Calculated properties

PBEsol on r2SCAN+rVV10 geometries predicts that a freestanding (001)-oriented HfO2 thin film 6 cation layers thick, cut from the ferroelectric orthorhombic Pca2_1 phase (polar axis c, 1×2 cell, with 2 × (OH⁻ added on the positive face and H⁺ added on the negative face), doped with 1 Zr for Hf per 52 Å² cell, dopants in the middle layers) (remark: not checked against measurements; sensitive to the arrangement of H; its sign can depend on which middle layer the dopants took) has a vacuum-level offset of the doped film minus that of the undoped film (positively polarized surface relative to negatively polarized surface) of 0.01 eV.

transition-state theory on ωB97M-V//r2SCAN+rVV10 predicts that the reaction O-H* + Hf(NMe2)4 → O-Hf(NMe2)3* + HNMe2 (Hf(NMe2)4 = tetrakis(dimethylamido)hafnium) at a full inhibitor layer of acetic acid (bound by AcOH + OH* → C2H3O2* + H2O; 5.4 per nm²), less one molecule per cell, on amorphous Al2O3 with 7.2 OH per nm² (1.11 nm² cell, gas at 10 Pa) (remark: not checked against measurements; from a constrained structure, not a true saddle; one patch of a glass that a learned potential made; the reference layer relaxed to a lower form; the slab has a lower form; with estimated vibrations) has a lg(r_net / s⁻¹) per site, competing pathways excluded, T = 150 °C of -17.3, a lg(r_net / s⁻¹) per site, competing pathways excluded, T = 250 °C of -15.1 and a lg(r_net / s⁻¹) per site, competing pathways excluded, T = 350 °C of -13.6.